formula	space group	case	theory	remark	isotropic ²⁹Si hyperfine coupling a [MHz]	axial ²⁹Si hyperfine coupling b (A∥ = a + 2b) [MHz]
4H-SiC	P63mc	Sc(Si)–Be(Si) complex, 4H polytype, charge 0, spin 1/2, on the quasi-cubic site of Si and the quasi-cubic site of Si, about C1 symmetry, nucleus: Si with 3 C at 1.81 to 1.83 Å, 2.93 Å from the atom with the most spin	PBEsol on HSE06 geometries	the isotropic part lacks core polarization	-9.56	-5.82
diamond cubic Si	Fd-3m	Ga on Si's site next to interstitial Cr, charge +1, spin 2, about Cs symmetry, nucleus: Si with 4 Si at 2.33 to 2.41 Å and 1 Cr at 2.54 Å, 2.54 Å from the atom with the most spin	r²SCAN on HSE06 geometries	the isotropic part lacks core polarization	8.22	-0.75
beta-Si3N4	-	Ge(Si)–B(Si) complex, charge 0, spin 1/2, about Cs symmetry, nucleus: Si with 4 N at 1.72 to 1.74 Å, 3.5 Å from the atom with the most spin, mean of 2 alike	PBEsol on HSE06 geometries	the isotropic part lacks core polarization	3.52	-0.33
α-quartz SiO2	-	Li(i)–Ga(Si) complex, charge -1, spin 1/2, about C1 symmetry, nucleus: Si with 4 O at 1.58 to 1.64 Å, 3.39 Å from the atom with the most spin	DD-PBE0 on HSE06 geometries	this charge is never the stable one; the isotropic part lacks core polarization	-12.0	-0.55
zinc-blende SiGe	F-43m	interstitial vanadium (V, which isn't a vacancy), an ordered alloy, charge 0, spin 1/2, about C3v symmetry, nucleus: Si with 4 Ge at 2.40 Å, 9.93 Å from the atom with the most spin, mean of 3 alike	DD-PBE0 on HSE06 geometries	the ground state is unsure; the isotropic part lacks core polarization	4.25	-0.23
Si2N2O	Cmc21	P(Si)–B(Si) complex, charge -1, spin 1/2, about C1 symmetry, nucleus: Si with 1 O at 1.63 Å and 3 N at 1.71 to 1.73 Å, 4.65 Å from the atom with the most spin	r²SCAN on HSE06 geometries	this charge is never the stable one; the isotropic part lacks core polarization	-15.1	-1.46